DFT results

## non-crystalline Si₃N₄ with 4.3 surface NH₂ and 4.3 surface NH per square nanometer, reaction Ta(NtBu)(NMe2)3 → TaC10H27N4* (in which the surface's N-Si bond parts; Ta(NtBu)(NMe2)3 = (tert-butylimido)tris(dimethylamido)tantalum), A = 1.16 nm² per cell
optB88-vdW//r²SCAN+rVV10 results
remark: not checked against measurements; its edge-sharing tetrahedra may be unusually reactive; one patch of a glass that a learned potential made; other bonds change too; the slab has a lower form
reaction energy before product desorption, relative to the separated reactants: -1.77 eV

## interstitial Bi in amorphous SiO₂, total charge 0, sample mean over the set of cells
DD-PBE0 on r²SCAN geometries results
remark: not checked against measurements; a learned potential made the glass; charge or spin leaves the guest in some cells
effective migration barrier over 10 Å, measured from the lowest site: 2.30 eV

## the reaction Rh(cod)* → Rh(cyclo[CCH2CH2CHCHCH2CH2CH])* + H* on Rh(211), cod: 1,5-cyclooctadiene
rev-vdW-DF2 results
remark: this method puts whole depositions too far uphill
energy change of the surface reaction, each species adsorbed on its own: -0.23 eV

## orthorhombic-phase (100) Hf₀.₅Zr₀.₅O₂ on top of a-SiO₂, O atom (bonded to 1 Si at 1.63 Å and 1 Zr at 2.02 Å with an angle of 164°; at the interface) in a stack
HSE06 hybrid DFT results
remark: one small model of the interface; the alloy is an ordered stand-in
O IAO charge (ground state): -0.88 e

## amorphous InGaZnO₄, In atom (bonded to 5 O; to 4 O without the defect; 2.42 Å from the defect) at interstitial H (charge -1; as a hydroxyl; nearest metals In at 2.4 Å, Zn at 2.5 Å, Ga at 2.6 Å, Zn at 2.9 Å and In at 3.0 Å)
r2SCAN meta-GGA results
remark: not checked against measurements; a learned potential made the glass; the structure isn't a minimum in HSE06; it may ionize in a larger cell; metals trap two of the electrons, and in HSE06 such forms are almost never as stable as charge +1; without the cell's charged background, about 0.2 eV higher per unit of positive charge; with the core hole its sign may differ
initial-state In 1s core-level binding energy shift relative to the In average in the defect-free film: 0.07 eV
initial-state contribution to the In 1s binding energy shift, referenced to the same atom with no defect present: 0.21 eV

## dissociation of adsorbed CH₃CCHCCH₂ into CH₂CCHCCH₂* and H* on Al-terminated RuAl(100)
rev-vdW-DF2 results
remark: this method missed its lab check
activation barrier relative to the adsorbed reactant: 1.36 eV

## gaseous RuOF4, name: tetrafluorooxoruthenium
B2GP-PLYP-D3(BJ)//ωB97X-D3(BJ) results
remark: not checked against measurements; spin-contaminated
ionisation energy (vertical): 12.18 eV
adiabatic ionization energy: 12.10 eV

## Si(100)-(2×1):H with one H per dimer atom, reaction PCl3 → PCl2* + Cl* (opening one of the surface's Si-Si bonds), 1.18 nm² surface unit cell, gas-phase pressure of 10 Pa
transition-state theory on optB88-vdW//r²SCAN+rVV10 results
remark: r2SCAN+rVV10 missed its lab check on sticking probabilities; with estimated vibrations
log10[k(250 °C)/s⁻¹] for the adsorbed precursor state reacting: -2.9

## amorphous TiO₂ with 4.1×10¹⁴ OH/cm², reaction [C6H6N]* + MoO2Cl2 → Cl* + [C6H6N]MoO2Cl at a full inhibitor layer of aniline (bound by aniline + OH* → C6H6N* + H2O; 2.7 per nm²), less one molecule per cell,, 1.46 nm² surface unit cell, gas-phase pressure of 10 Pa
transition-state theory on HSE06-D3(BJ)//r²SCAN+rVV10 results
remark: not checked against measurements; one patch of a glass that a learned potential made; the separated products may be too high; with estimated vibrations
E_a,des of the gaseous product at 400 °C (Arrhenius): 1.12 eV
decadic logarithm of the rate constant for release of the gaseous product from the surface in s⁻¹ at 400 °C: 10.5

## isolated neutral S–Se atom pair, lowest-lying state found, unrestricted orbitals
scalar-relativistic r²SCAN results
⟨S²⟩ at 0.5 Å: 6.01
⟨S²⟩ at 0.6 Å: 2.01
⟨S²⟩ at 0.7 Å: 2.01
⟨S²⟩ at 0.8 Å: 2.01
⟨S²⟩ at 0.9 Å: 2.01
⟨S²⟩ at 1 Å: 2.01

## Ti-doped polar orthorhombic Hf₀.₅Zr₀.₅O₂ (Pca2₁) with Ti on 6.25% of cation sites, ε_biax = -2%, (111) film, one Hf₁₅Zr₁₅Ti₂O₆₄ SQS, monodomain, axes: 1 long, 3 along P (P = 0 in fluorite)
r²SCAN+rVV10 results
remark: not checked against measurements
C11: 432 GPa
C22: 413 GPa
C33: 387 GPa
C23: 135 GPa
C13: 130 GPa
C12: 177 GPa

## NiAl (space group No. 221), Ag diffusing by the vacancy mechanism, on the Ni sublattice, in a pair with one Ni vacancy
r2SCAN meta-GGA results
transition-state silver magnetic moment: 0.0 Bohr magnetons
defect relaxation volume in the saddle-point configuration: 11.8 Å^3
minimum Ag-Al distance at the transition state: 2.56 Å
minimum Ag-Ni distance at the transition state: 2.77 Å

## SiN(CH₃)₂* ⟶ N(CH₃)₂* + Si* at the Ni-terminated (100) facet of δ-phase Ni₂Si (lattice constants b < a < c)
harmonic transition-state theory on RPBE//rev-vdW-DF2 results
remark: the surface itself rearranges
log10 k_b (s⁻¹ per site, unit coverages) at 300 °C: 5.7

## Si₂₈B₂₄N₅₄C₈H₁₀ model of amorphous SiBCN with 8 at.% hydrogen, reaction B-C + NH3 → B-NH2 + H-C of one molecule with one B-C bond, for one typical 1.57 Å bond joining the target B (neighbors: 2 N, 1 C) to the leaving C (neighbors: 2 B, 2 Si, angles to this bond 108°, 113° and 114°)
r²SCAN on r²SCAN+rVV10 geometries results
remark: not checked against measurements; the glass is a bond-switching model; this glass's gap and easiest reactions may be those of defects
E(pre-reaction complex) − E(empty glass) − E(free molecule): -0.01 eV

## otherwise bare Si(001)-2×1 with one C atom in the nearest like top site that isn't bonded to the site, reaction SiH2Cl* → SiHCl* + H* (decomposition of an adsorbed fragment; the group's H moves to a surface Si atom that is three or more bonds from its site, and its Si atom bonds to a surface C atom that is two bonds from its site) at the two atoms of one dimer (Si-SiH2Cl and Si-Cl), A = 2.36 nm² per surface cell
HSE06-D3(BJ)//r²SCAN+rVV10 results
remark: not checked against measurements; its electronic state is in doubt; the reference surface relaxed to a lower form
energy of the products relative to the reactants: -0.52 eV
ΔE to the best-site product found: -0.72 eV

## reaction Ti(N(CH3)2)3(Cp)* → Ti(N(CH3)2)3* + (Cp)* on Al-terminated γ-TiAl(110)
harmonic transition-state theory on RPBE//rev-vdW-DF2 results
remark: no saddle, and the path may rise further
log10 k_b (s⁻¹ per site, unit coverages) at 300 °C: -2.9
log10 of the probability of reaction per surface impingement from the gas at 300 °C: -21.1

## gaseous RhHCl2⁺, quartet, rearranged, cation of: dichlorohydridorhodium
ωB97M-V//ωB97X-D3(BJ) results
electronic energy of the doublet relative to the quartet: 0.20 eV

## (101) surface of α-cristobalite SiO₂ with a single-silanol density of 4.9 nm⁻², Mo atom (in CH3Cl3MoO; bonded to O and 3 Cl, and to 2 O of the surface) of the adsorbed product of the step O-MoCl4* + MeOH → O-MoCl3(OMe)* + HCl (earlier: MoCl5 binds at O-H and loses Cl as HCl), coverage 0.61 × 10¹⁴ cm⁻²
PBEsol ΔSCF on r²SCAN+rVV10 geometries results
remark: not checked against measurements; the product may have lower forms; about the mean of a spin-split line; functionals disagree widely; less sure for a transition metal in a compound
core-level Mo 3d5/2 binding-energy shift (relative to Mo bonded to 6 C in gaseous hexacarbonylmolybdenum): 2.80 eV

## antiparallel bilayer of MoSe2 sliding from AbA BaB to AbA CbC stacking, stacking notation starts at the bottom, capitals mark anions
DFT-LDA results
remark: not checked against measurements
lattice constant (fixed at the monolayer value): 3.244 Å
barrier height ΔE for sliding out of the AbA BaB registry: 37.47 meV per unit cell
interlayer slip barrier per unit area from the AbA BaB-stacked structure: 4.111 meV/Å^2
interlayer sliding barrier starting from AbA CbC stacking: 3.00 meV per unit cell
peak interfacial shear stress for layers sliding out of the AbA BaB configuration: 825 MPa

## Y-substituted Al₀.₇₅Sc₀.₂₅N in the layered hexagonal phase, kept flat, with Y at 8.33% cation-site occupancy, 0 GPa, Al₃₂Sc₁₂Y₄N₄₈ quasirandom supercell, single configuration
DFT (PBEsol) results
remark: not checked against measurements
E − E_wz: 84.7 meV per formula unit

## Pb-doped monoclinic Hf₀.₅Zr₀.₅O₂ (P21/c) with Pb on 6.25% of cation sites and charge-compensating vacancies on 3.12% of O sites, 0 GPa, Hf₁₅Zr₁₅Pb₂O₆₂ quasirandom supercell, single configuration
HSE06 hybrid DFT results
remark: not checked against measurements
computed VBM–CBM gap (counting any defect levels): 4.02 eV

## hydrogenated amorphous SiCN with 39 atomic percent hydrogen (simulated as Si₃₆N₂₂C₂₈H₅₄), reaction Si-CH3 + CH3OH → Si-OCH3 + CH4 of one molecule with one Si-CH3 bond, for one 1.86 Å bond chosen to give a low-energy product, with 1 H, 2 N and 1 C around the Si under attack and 3 H plus 1 Si around the leaving C, at 105°, 107° and 120° to the bond
r²SCAN+rVV10 results
remark: not checked against measurements; the glass is a bond-switching model
E(pre-reaction complex) − E(empty glass) − E(free molecule): -0.41 eV

## Al₂O₃(0001) (α phase, clean surface), Mo atom (in Cl4Mo; bonded to 4 Cl, and to 3 O of the surface) of the adsorbed product of the step MoCl5 → MoCl4* + Cl*, coverage 0.73 × 10¹⁴ cm⁻²
r²SCAN on r²SCAN+rVV10 geometries results
remark: the product may have lower forms
initial-state Bader charge of Mo (no core hole): 2.22 e
ground-state local spin moment of Mo: 0.85 Bohr magnetons

## gaseous CFCl3, name: trichlorofluoromethane
r²SCAN-D4//ωB97X-D3(BJ) results
remark: this method's mean absolute error is over its lab check's limit
ionisation energy (vertical): 11.07 eV